{"compound": "fully strained (unrelaxed in-plane) epitaxial Hf layer on Mo(100)", "system": "2 monolayers", "method": "r²SCAN+rVV10", "remark": "the slab's magnetism may be an artefact", "work function, φ [eV]": 4.27, "closest film–substrate contact to Mo, first film layer [angstrom]": 2.88, "q_Bader per atom (first layer) [e]": 0.80, "absolute Hirshfeld spin moment per atom of the top layer [Bohr magnetons]": 0.59, "top-layer εd relative to EF [eV]": 1.92}
{"compound": "adlayer of acac on Sc/Si-terminated ScSi(010) (axes c < a < b)", "system": "1.6 nm² cell, acac: acetylacetonate", "method": "rev-vdW-DF2", "remark": "lies above a mixture of thinner and denser layers in rev-vdW-DF2", "surface work function at 1.3 adsorbates/nm² [eV]": 2.75, "Δq_Bader per adsorbate (mean, negative for electron gain) at 1.3 nm⁻² [e]": -0.86, "surface work function at 1.9 adsorbates/nm² [eV]": 2.69, "Δq_Bader per adsorbate (mean, negative for electron gain) at 1.9 nm⁻² [e]": -0.83}
{"compound": "TiSi2", "space_group": "#63", "system": "unsupported (001) film with a thickness of 0.53 nm, made, 3 atomic layers", "method": "RPBE on rescaled r²SCAN geometries", "remark": "this method missed its lab check on elements' work functions", "electron work function [eV]": 4.32}
{"compound": "TiN", "space_group": "#225", "system": "unsupported Ø 0.48 nm nanowire with [100] axial orientation, made, 8 atoms per repeat, as Ti4N4", "method": "PBEsol on rescaled r²SCAN geometries", "remark": "this method missed its lab check on elements' work functions", "electron work function [eV]": 2.73}
{"compound": "NiSi2", "space_group": "#225", "system": "unsupported (111) film with a thickness of 2.18 nm, made, 21 atomic layers, both faces Si-terminated and cut 0.78 Å above the next Ni layer", "method": "DFT (r2SCAN)", "remark": "this method missed its lab check on elements' work functions", "electron work function [eV]": 4.61}
{"compound": "MoP", "space_group": "#187", "system": "unsupported (0001) film with a thickness of 1.75 nm, made, 11 atomic layers, both faces Mo-terminated, with 5.5 N atoms/nm² adsorbed in an ordered layer on the top face", "method": "PBEsol on rescaled r²SCAN geometries", "remark": "this method missed its lab check on elements' work functions", "mean work function φ (upper and lower surfaces) [eV]": 4.53}
{"compound": "layer of F adatoms on tetragonal MoSi2(110) with Mo/Si termination", "system": "1.25 nm² cell", "method": "rev-vdW-DF2", "surface work function at 0.8 adsorbates/nm² [eV]": 4.69, "Δq_Bader per adsorbate (mean, negative for electron gain) at 0.8 nm⁻² [e]": -0.88, "surface work function at 2.4 adsorbates/nm² [eV]": 5.17, "Δq_Bader per adsorbate (mean, negative for electron gain) at 2.4 nm⁻² [e]": -0.87, "surface work function at 5.6 adsorbates/nm² [eV]": 5.55, "Δq_Bader per adsorbate (mean, negative for electron gain) at 5.6 nm⁻² [e]": -0.85}
{"compound": "Mo/N-terminated β-Mo2N(001) with an adsorbed layer of CH3O", "system": "1.08 nm² cell", "method": "rev-vdW-DF2", "surface work function at 5.6 adsorbates/nm² [eV]": 3.27, "Δq_Bader per adsorbate (mean, negative for electron gain) at 5.6 nm⁻² [e]": -0.62, "surface work function at 7.4 adsorbates/nm² [eV]": 3.36, "Δq_Bader per adsorbate (mean, negative for electron gain) at 7.4 nm⁻² [e]": -0.57, "surface work function at 8.3 adsorbates/nm² [eV]": 3.31, "Δq_Bader per adsorbate (mean, negative for electron gain) at 8.3 nm⁻² [e]": -0.56}
{"compound": "clean (0001) surface of ruthenium", "system": "full inhibitor layer of benzaldehyde (bound by benzaldehyde → C7H5O* + ½ H2), 1.57 nm² cell, 2.5 molecules per nm²", "method": "r²SCAN+rVV10", "work function φ [eV]": 3.82}
{"compound": "clean (111) surface of copper", "system": "inhibitor layer of 1,3-dimethylimidazol-2-ylidene (bound by IMe → C5H7N2* + ½ H2), 1.48 nm² cell, 0.7 molecules per nm²", "method": "r²SCAN+rVV10", "work function φ [eV]": 3.83}
{"compound": "pseudomorphic Ti on Os(0001)", "system": "2 monolayers", "method": "r²SCAN+rVV10", "work function, φ [eV]": 4.37, "closest film–substrate contact to Os, first film layer [angstrom]": 2.65, "absolute Hirshfeld spin moment per atom of the top layer [Bohr magnetons]": 1.05, "top-layer εd relative to EF [eV]": 1.35}
{"compound": "(110) face of Mo carrying half a monolayer of O adatoms in threefold hollows with 2×1 periodicity, following adsorptive uptake of 7.2 F per nm²", "system": "1.12 nm² cell", "method": "rev-vdW-DF2//r²SCAN+rVV10", "remark": "a rebuilt layer, which a real surface needn't reach; r2SCAN+rVV10 missed its lab check on level shifts", "E_vac − EF [eV]": 6.00, "ΔΦ relative to the unmodified surface [eV]": 0.67}
{"compound": "one Bi atom on free-standing graphene with a 21.8° tilt boundary of pentagons and heptagons", "system": "where it lands, in a periodic sheet of 96 atoms", "method": "r²SCAN+rVV10", "work function of the atom-bearing side [eV]": 4.46}
{"compound": "(111) facet of NiSi, Ni/Si-terminated, with adsorbed CH3C", "system": "1.16 nm² cell", "method": "rev-vdW-DF2", "surface work function at 0.9 adsorbates/nm² [eV]": 4.70, "Δq_Bader per adsorbate (mean, negative for electron gain) at 0.9 nm⁻² [e]": -1.61, "surface work function at 3.5 adsorbates/nm² [eV]": 4.16, "Δq_Bader per adsorbate (mean, negative for electron gain) at 3.5 nm⁻² [e]": -1.61, "surface work function at 5.2 adsorbates/nm² [eV]": 3.90, "Δq_Bader per adsorbate (mean, negative for electron gain) at 5.2 nm⁻² [e]": -1.61}
{"compound": "H-covered RuAl(110) at a coverage of 4.0 H atoms/nm², starting from the clean surface", "system": "1.00 nm² cell", "method": "RPBE//r²SCAN+rVV10", "remark": "r2SCAN+rVV10 missed its lab check on level shifts; r2SCAN+rVV10's magnetism here may be an artefact", "E_vac − EF [eV]": 4.60, "ΔΦ relative to the unmodified surface [eV]": 0.01}
{"compound": "WSi2", "space_group": "#139", "system": "unsupported (110) film with a thickness of 1.82 nm, made, 8 atomic layers", "method": "RPBE on rescaled r²SCAN geometries", "remark": "this method missed its lab check on elements' work functions", "electron work function [eV]": 4.14}
{"compound": "Zn adatom layer on the (0001) face of cobalt", "system": "0.85 nm² cell", "method": "rev-vdW-DF2", "surface work function at 1.2 adsorbates/nm² [eV]": 4.71, "Δq_Bader per adsorbate (mean, negative for electron gain) at 1.2 nm⁻² [e]": 0.17, "surface work function at 11.8 adsorbates/nm² [eV]": 4.66, "Δq_Bader per adsorbate (mean, negative for electron gain) at 11.8 nm⁻² [e]": 0.06, "surface work function at 14.1 adsorbates/nm² [eV]": 4.74, "Δq_Bader per adsorbate (mean, negative for electron gain) at 14.1 nm⁻² [e]": 0.05}
{"compound": "fully strained (unrelaxed in-plane) epitaxial Re layer on Ag(100)", "system": "1 monolayer", "method": "r²SCAN+rVV10", "work function, φ [eV]": 5.30, "closest film–substrate contact to Ag, first film layer [angstrom]": 2.84, "q_Bader per atom (first layer) [e]": 0.06, "absolute Hirshfeld spin moment per atom of the top layer [Bohr magnetons]": 0.87, "top-layer εd relative to EF [eV]": -0.64}
{"compound": "an adlayer of NH3 on Si-terminated MnP-type RhSi(011) (axes b < a < c)", "system": "1.58 nm² cell", "method": "rev-vdW-DF2", "surface work function at 0.6 adsorbates/nm² [eV]": 4.08, "Δq_Bader per adsorbate (mean, negative for electron gain) at 0.6 nm⁻² [e]": 0.01, "surface work function at 2.5 adsorbates/nm² [eV]": 2.49, "Δq_Bader per adsorbate (mean, negative for electron gain) at 2.5 nm⁻² [e]": -0.03, "surface work function at 3.8 adsorbates/nm² [eV]": 2.05, "Δq_Bader per adsorbate (mean, negative for electron gain) at 3.8 nm⁻² [e]": -0.08}
{"compound": "RhAl", "space_group": "Pm-3m", "system": "free-standing 1.05 nm thick (110) film, 5 atomic layers, with 8 Cl atoms/nm² adsorbed in an ordered layer on the top face", "method": "PBEsol on rescaled r²SCAN geometries", "remark": "this method missed its lab check on elements' work functions", "mean work function φ (upper and lower surfaces) [eV]": 5.02}
{"compound": "adlayer of TaCp on N-terminated ε-TaN(10-11)", "system": "1.96 nm² cell", "method": "rev-vdW-DF2", "surface work function at 0.5 adsorbates/nm² [eV]": 3.96, "Δq_Bader per adsorbate (mean, negative for electron gain) at 0.5 nm⁻² [e]": 0.75, "surface work function at 1.0 adsorbates/nm² [eV]": 3.76, "Δq_Bader per adsorbate (mean, negative for electron gain) at 1.0 nm⁻² [e]": 0.72, "surface work function at 1.5 adsorbates/nm² [eV]": 3.71, "Δq_Bader per adsorbate (mean, negative for electron gain) at 1.5 nm⁻² [e]": 0.70}
{"compound": "HCOO on Rh(111)", "system": "1.01 nm² cell", "method": "rev-vdW-DF2", "surface work function at 8.9 adsorbates/nm² [eV]": 5.50, "Δq_Bader per adsorbate (mean, negative for electron gain) at 8.9 nm⁻² [e]": -0.45, "surface work function at 9.9 adsorbates/nm² [eV]": 6.49, "Δq_Bader per adsorbate (mean, negative for electron gain) at 9.9 nm⁻² [e]": -0.43}
{"compound": "F/Al3Ta(110) adlayer system with atomic F on the Al termination", "system": "1.4 nm² cell", "method": "rev-vdW-DF2", "surface work function at 8.6 adsorbates/nm² [eV]": 5.18, "Δq_Bader per adsorbate (mean, negative for electron gain) at 8.6 nm⁻² [e]": -0.96}
{"compound": "fully strained (unrelaxed in-plane) epitaxial Nb layer on Re(0001)", "system": "2 monolayers", "method": "r²SCAN+rVV10", "work function, φ [eV]": 5.12, "closest film–substrate contact to Re, first film layer [angstrom]": 2.79, "q_Bader per atom (first layer) [e]": 0.32, "absolute Hirshfeld spin moment per atom of the top layer [Bohr magnetons]": 0.00, "top-layer εd relative to EF [eV]": 0.84}
{"compound": "N adatoms on the mixed Ru–Si-terminated (110) surface of CsCl-type RuSi", "system": "0.97 nm² cell", "method": "rev-vdW-DF2", "remark": "the surface itself rearranges", "surface work function at 6.2 adsorbates/nm² [eV]": 5.84, "Δq_Bader per adsorbate (mean, negative for electron gain) at 6.2 nm⁻² [e]": -1.71, "surface work function at 8.2 adsorbates/nm² [eV]": 5.86, "Δq_Bader per adsorbate (mean, negative for electron gain) at 8.2 nm⁻² [e]": -1.63, "surface work function at 12.3 adsorbates/nm² [eV]": 5.96, "Δq_Bader per adsorbate (mean, negative for electron gain) at 12.3 nm⁻² [e]": -1.69}
{"compound": "Me-amd adlayer on Ni(111)", "system": "0.85 nm² cell, Me-amd: N,N'-dimethylacetamidinate", "method": "rev-vdW-DF2", "remark": "at best metastable in rev-vdW-DF2; a forced packing, past saturation", "surface work function at 4.7 adsorbates/nm² [eV]": 2.29, "Δq_Bader per adsorbate (mean, negative for electron gain) at 4.7 nm⁻² [e]": -0.52}
{"compound": "an adlayer of atomic C on Si-terminated TiSi(210) (axes b < c < a)", "system": "0.97 nm² cell", "method": "rev-vdW-DF2", "surface work function at 1.0 adsorbates/nm² [eV]": 4.44, "Δq_Bader per adsorbate (mean, negative for electron gain) at 1.0 nm⁻² [e]": -2.16}
{"compound": "pseudomorphic W on clean MgO(100)", "system": "3 monolayers", "method": "r²SCAN+rVV10", "work function, φ [eV]": 4.39, "closest film–substrate contact to O, first film layer [angstrom]": 2.25, "q_Bader per atom (first layer) [e]": -0.11, "absolute Hirshfeld spin moment per atom of the top layer [Bohr magnetons]": 0.00, "top-layer εd relative to EF [eV]": -0.03}
{"compound": "fully strained (unrelaxed in-plane) epitaxial Hf layer on Mg(0001)", "system": "2 monolayers", "method": "r²SCAN+rVV10", "work function, φ [eV]": 4.28, "closest film–substrate contact to Mg, first film layer [angstrom]": 3.20, "absolute Hirshfeld spin moment per atom of the top layer [Bohr magnetons]": 0.95, "top-layer εd relative to EF [eV]": 1.69}
{"compound": "an adlayer of C2H5 on Al-terminated θ-CuAl2(001)", "system": "1.46 nm² cell", "method": "rev-vdW-DF2", "surface work function at 0.7 adsorbates/nm² [eV]": 4.10, "Δq_Bader per adsorbate (mean, negative for electron gain) at 0.7 nm⁻² [e]": -0.72, "surface work function at 1.4 adsorbates/nm² [eV]": 4.13, "Δq_Bader per adsorbate (mean, negative for electron gain) at 1.4 nm⁻² [e]": -0.71, "surface work function at 2.7 adsorbates/nm² [eV]": 4.18, "Δq_Bader per adsorbate (mean, negative for electron gain) at 2.7 nm⁻² [e]": -0.71}
{"compound": "CoSi", "space_group": "#198", "system": "unsupported (110) film with a thickness of 0.62 nm, made, 12 atomic layers, both faces Si-terminated and cut 0.58 Å above the next Co/Si layer", "method": "RPBE on rescaled r²SCAN geometries", "remark": "this method missed its lab check on elements' work functions", "electron work function [eV]": 4.87}
{"compound": "single zinc atom on free-standing graphene with a divacancy whose 4 rim atoms alternate N, O, N, ...", "system": "where it lands, in a periodic sheet of 70 atoms", "method": "r²SCAN+rVV10", "work function of the atom-bearing side [eV]": 3.98}